Simulation summary

Compound & Symmetry & System & Method & Remark & Result \\
\hline
Pt3Te5Se & R3 & - & BEEF-vdW & doubtful & density of states within about 0.2 eV of the Fermi energy 0.437 states/eV per atom \\
TaZn2 & Immm & on the lattice of TaPd2 & DFT-r2SCAN & - & density of states within about 0.2 eV of the Fermi energy 0.865 states/eV per atom; average Fermi velocity 3.379 10⁵ m/s; isotropically averaged Drude plasma energy 4.833 eV; product of resistivity and electron mean free path, averaged over directions 8.759 10⁻¹⁶ Ω m² \\